Computed values

At the GGA-PBEsol level, CoB (Cmcm) shows an average DOS within approximately ±0.2 eV of the Fermi level of 0.349 states/eV per atom and a Fermi velocity averaged over the Fermi surface of 3.239 10⁵ m/s.